- CH<sub>3</sub>NHCH<sub>2</sub>* dissociation to CH<sub>3</sub>NHCH* + H* on the CoAl(110) surface exposing both Al and Co: harmonic transition-state theory on RPBE//rev-vdW-DF2 decadic logarithm of the forward rate coefficient in s⁻¹ at 200 °C 11.3, decadic logarithm of the forward rate coefficient in s⁻¹ at 300 °C 11.6, decadic logarithm of the forward rate coefficient in s⁻¹ at 400 °C 11.9, log10(k<sub>rev</sub>/s⁻¹) at 300 °C, per site at unit coverages 8.0
- CH<sub>3</sub>OH* dissociation to CH<sub>3</sub>O* + H* on the IrAl(110) surface exposing both Al and Ir: harmonic transition-state theory on rev-vdW-DF2 (remark: this method missed its lab check on barriers) decadic logarithm of the forward rate coefficient in s⁻¹ at 200 °C 9.7, decadic logarithm of the forward rate coefficient in s⁻¹ at 300 °C 10.2, decadic logarithm of the forward rate coefficient in s⁻¹ at 400 °C 10.6, log10(k<sub>rev</sub>/s⁻¹) at 300 °C, per site at unit coverages 3.3, log10 γ at 300 °C, γ = reaction probability per gas-surface collision -0.1
- the reaction Ti(NH2)F2* → Ti(HF)(NH)F* on N/Ti-terminated TiN(100): harmonic transition-state theory on rev-vdW-DF2 (remark: this method missed its lab check on barriers; only an estimate, as no saddle converged) decadic logarithm of the forward rate coefficient in s⁻¹ at 200 °C -9.5, decadic logarithm of the forward rate coefficient in s⁻¹ at 300 °C -5.3, decadic logarithm of the forward rate coefficient in s⁻¹ at 400 °C -2.4, common logarithm of the rate constant of the back reaction in s⁻¹ at 300 °C 12.5
- the reaction CH3CH2CH3* → CH3CH2CH2* + H* on Co(0001): harmonic transition-state theory on RPBE//rev-vdW-DF2 (remark: the reactant is unbound in this method, so this means little) decadic logarithm of the forward rate coefficient in s⁻¹ at 200 °C 0.5, decadic logarithm of the forward rate coefficient in s⁻¹ at 300 °C 2.5, decadic logarithm of the forward rate coefficient in s⁻¹ at 400 °C 3.9
- surface reaction Al(CH<sub>3</sub>)<sub>2</sub>(ads) + MoF<sub>6</sub>(ads) → Al(CH<sub>3</sub>)<sub>2</sub>F(ads) + MoF<sub>5</sub>(ads) on Mo(111): harmonic transition-state theory on r2SCAN+rVV10//rev-vdW-DF2 (remark: the same calculation in rev-vdW-DF2 missed its lab check on barriers; a lower minimum lies just before the saddle) log10 of the site-normalized forward rate constant in s⁻¹ at unit coverages, 200 °C 13.0, log10 of the site-normalized forward rate constant in s⁻¹ at unit coverages, 300 °C 13.1, log10 of the site-normalized forward rate constant in s⁻¹ at unit coverages, 400 °C 13.1
- dissociation of adsorbed SiH<sub>2</sub>F into SiHF* and H* on Si-terminated t-WSi<sub>2</sub>(112) (tetragonal): harmonic transition-state theory on RPBE//rev-vdW-DF2 decadic logarithm of the forward rate coefficient in s⁻¹ at 200 °C 5.9, decadic logarithm of the forward rate coefficient in s⁻¹ at 300 °C 6.9, decadic logarithm of the forward rate coefficient in s⁻¹ at 400 °C 7.7
- elementary step CH<sub>3</sub>CH<sub>2</sub>CH<sub>3</sub>* + * → CH<sub>3</sub>CH<sub>2</sub>CH<sub>2</sub>* + H* on NbSi<sub>2</sub>(10-12) with Si termination: harmonic transition-state theory on optB88-vdW//rev-vdW-DF2 (remark: the same calculation in rev-vdW-DF2 missed its lab check on barriers) decadic logarithm of the forward rate coefficient in s⁻¹ at 200 °C -1.3, decadic logarithm of the forward rate coefficient in s⁻¹ at 300 °C 1.0, decadic logarithm of the forward rate coefficient in s⁻¹ at 400 °C 2.6, log10(k<sub>rev</sub>/s⁻¹) at 300 °C, per site at unit coverages -0.8, log10 γ at 300 °C, γ = reaction probability per gas-surface collision -10.9
- cyclo[CCH<sub>2</sub>CH<sub>2</sub>CHCHCH<sub>2</sub>CH<sub>2</sub>CH]* + O* → cyclo[CCH<sub>2</sub>CH<sub>2</sub>CHCHCHCH<sub>2</sub>CH]* + OH* on Rh(211): harmonic transition-state theory on RPBE//rev-vdW-DF2 (remark: a lower path, on which other bonds change too, may exist) log10 of the site-normalized forward rate constant in s⁻¹ at unit coverages, 200 °C -5.5, log10 of the site-normalized forward rate constant in s⁻¹ at unit coverages, 300 °C -2.4, log10 of the site-normalized forward rate constant in s⁻¹ at unit coverages, 400 °C -0.2, log10(k<sub>rev</sub>/s⁻¹) at 300 °C, per site at unit coverages -4.9